Computed values

| Formula | System | Functional | Remark | Result |
|---|---|---|---|---|
| clean Si(001)-(2×1) under −1.5% biaxial strain | reaction SiH2Cl2(g) → SiH2Cl* + Cl* (dissociative adsorption; the two halves go to the two atoms of one dimer) at whichever two nearby dimer atoms give the lowest path (bare Si and bare Si), 2.29 nm² supercell | HSE06-D3(BJ)//r²SCAN+rVV10 | not checked against measurements | reactant adsorption energy (negative if bound) -0.60 eV; E_rxn (product vs. separated reactants) -2.48 eV |
| low-cristobalite SiO2(101) carrying 4.9 single silanol (≡Si–OH) sites per nm² | etch step (*O)3SnF + HF(g) → (*O)2SnF2···*OH (HF adding across the Sn-O back bond; Sn in place of the reacting Si atom), cell area 1.63 nm² | rev-vdW-DF2//r²SCAN+rVV10 | not checked against measurements; a lower adsorbed state, with the proton already passed, may exist | E_ads of the reactant (negative if bound) -0.57 eV |